When KGeNO (100) (Pca2$_1$, no. 29) (11.5 Å film) is calculated with DFT-HSE06, the theoretical smallest valence-to-conduction band gap at the same k-point is 3.669 eV.

We ran GW (G0W0 from r2SCAN) on the neutral point defect Cu$_{i}$ in Cu$_2$BeCl$_4$ (I$\bar{4}$2m, no. 121) (35-atom cell) (remark: doubtful) and found that its theoretical max. energy gap near E$_F$ is 1.600 eV.